First-principles data

compound & case & theory & remark & result \\
\hline
the reaction AlH(CH3)2Cl* → Al(CH3)2Cl* + H* on Al-terminated Ni2Al3(10-11) & - & r2SCAN+rVV10//rev-vdW-DF2 & the same calculation in rev-vdW-DF2 missed its lab check & activation barrier relative to the adsorbed reactant 0.42 eV \\
reaction MoH2Cp2* → MoH2(Cp)* + (Cp)* on Mo/Si-terminated tetragonal MoSi2(110) & - & r2SCAN+rVV10//rev-vdW-DF2 & the same calculation in rev-vdW-DF2 missed its lab check & activation barrier relative to the adsorbed reactant 0.33 eV; saddle-point energy with respect to the gaseous reactant -2.51 eV \\
reaction Ni(CH2CHCH2)(Cp)* → Ni(cyclo[CCHCHCHCH])(CH2CHCH2)* + H* on Ni-terminated δ-Ni2Si(100) (axes b < a < c) precovered with 22.9 Ni per nm² & periodic surface cell of 1.05 square nanometres & r2SCAN+rVV10//rev-vdW-DF2 & the same calculation in rev-vdW-DF2 missed its lab check on clean surfaces' barriers; may include the slab's own magnetism; an adsorbate's ring lies on the surface, and has nearly left its metal; an adsorbed state may be short-lived; the program warned about an electronic state & activation barrier relative to the adsorbed reactant 0.70 eV \\
the reaction Al(hfac)(CH3)2* → Al(hfac)(CH3)* + CH3* on Al/Cu-terminated η2-CuAl(001) (axes b < c < a) & hfac: hexafluoroacetylacetonate & optB88-vdW//rev-vdW-DF2 & the same calculation in rev-vdW-DF2 missed its lab check & activation barrier relative to the adsorbed reactant 0.60 eV; saddle-point energy with respect to the gaseous reactant -2.46 eV \\
surface reaction Ir(MeNC(Me)NMe)(CO)2(a) → Ir(CH3NC(CH3)NCH2)(CO)2(a) + H(a) on Ir(111) with a preadsorbed Al density of 11.2 nm⁻² & 1.61 nm² cell, Me-amd: N,N'-dimethylacetamidinate & r2SCAN+rVV10//rev-vdW-DF2 & the same calculation in rev-vdW-DF2 missed its lab check on clean surfaces' barriers; the surface itself rearranges; an adsorbed state may be short-lived; the barrier may be far too high, as the path may not begin at the reactant's lowest pose; the search may have missed a lower arrangement of the layer; only an estimate, as no saddle converged & activation barrier relative to the adsorbed reactant 1.55 eV \\
the reaction Co(iPr-amd)2* → Co(iPr-amd)* + iPr-amd* on Si-terminated CoSi2(111) precovered with 5.4 Cl per nm² & 1.49 nm² cell, iPr-amd: N,N'-diisopropylacetamidinate & optB88-vdW//rev-vdW-DF2 & the same calculation in rev-vdW-DF2 missed its lab check on clean surfaces' barriers; includes a transfer of charge that depends on the cell, and is probably overstated; a lower path may have been missed & activation barrier relative to the adsorbed reactant 2.31 eV \\
bond-breaking step CH3CH(CH3)OH* → CH3CH(CH2)OH* + hydrogen adatom on molybdenum (110) with a preadsorbed C6H6 density of 1.7 nm⁻² & periodic surface cell of 1.75 square nanometres & rev-vdW-DF2 & this method missed its lab check on clean surfaces' barriers & activation barrier relative to the adsorbed reactant 0.95 eV \\
CH2CHC(a) → CHCHC(a) + H(a) on the Si-terminated (110) face of Mo5Si3 & - & rev-vdW-DF2 & this method missed its lab check & activation barrier relative to the adsorbed reactant 1.37 eV \\